Calculations on gaseous Si(OH)3 (name: trihydroxosilicon) with PBE0-D3(BJ)//ωB97X-D3(BJ) (remark: not checked against measurements) yield a vertical ionization energy of 8.28 eV, an adiabatic ionization energy of 6.81 eV, a vertical electron affinity of 0.55 eV, an adiabatic electron affinity of 1.20 eV and an anion vertical detachment energy of 2.05 eV.
Calculations on one Pd atom on free-standing monolayer 1H-MoS2 with Re in place of one Mo with RPBE on r2SCAN+rVV10 geometries (remark: not checked against measurements) yield a barrier to pass through the sheet from where it lands of 5.06 eV.
Calculations on the elementary step Si(CH₃)₂(OH)* + * → Si(CH₃)(OH)* + CH₃* on W(110) with RPBE//rev-vdW-DF2 yield an activation barrier from the adsorbed reactant of 0.62 eV.
Calculations on SiI⁻ formation by electron attachment to gas-phase SiOI with loss of a neutral oxygen atom with r2SCAN-D4//ωB97X-D3(BJ) (remark: not checked against measurements) yield a thermochemical threshold energy at 0 K of 4.21 eV.
With PBE0-D3(BJ)//ωB97X-D3(BJ), we obtain for the gas-phase dissociation GaMe2(NHtBu) → GaMe(NHtBu) + CH3 (remark: not checked against measurements) a bond dissociation energy at 0 K of 3.13 eV.
Calculations on an isolated pair of neutral Ir and Au atoms (lowest electronic state found, classical scattering by the repulsive part of the potential, Au striking Ir at rest, by laboratory energy) with scalar-relativistic r2SCAN (remark: not checked against measurements) yield a nuclear stopping cross section (at 202 eV) of 569 eV Å², a nuclear stopping cross section (at 607 eV) of 1150 eV Å², a nuclear stopping cross section (at 2025 eV) of 2310 eV Å² and a nuclear stopping cross section (at 6074 eV) of 4060 eV Å².
With HSE06-D3(BJ)//r2SCAN+rVV10, we obtain for the ligand transfer F* + AlCl(CH3)2 → CH3* + AlFCl(CH3), which hands CH3 to a top Zr atom (originally bonded to 5 F and 3 O) on surface-fluorinated monoclinic ZrO₂(1̄11) (F coverage: 18.0 atoms/nm²) (1.33 nm^2 surface supercell) (remark: not checked against measurements; the starting site has a lower form; the surface is metastable, as it has a lower form) an adsorption energy before reaction (negative if bound) of -1.60 eV, a reaction energy (from the separated reactants to the separated products) of 0.26 eV, a reaction energy (from the separated reactants to the adsorbed products, before desorption) of -1.32 eV and a desorption energy of the gaseous product of 1.58 eV.
Calculations on C₂H₅* → CH₃CH* + H* on the Si-terminated C54-TiSi₂(111) surface with harmonic transition-state theory on r2SCAN+rVV10//rev-vdW-DF2 (remark: the same calculation in rev-vdW-DF2 missed its lab check on barriers) yield a log10 of the forward rate constant in s⁻¹ (200 °C) of 4.3, a log10 of the forward rate constant in s⁻¹ (300 °C) of 5.8, a log10 of the forward rate constant in s⁻¹ (400 °C) of 6.8 and a log10 of the backward rate constant in s⁻¹ (300 °C, per site at unit coverages) of 9.1.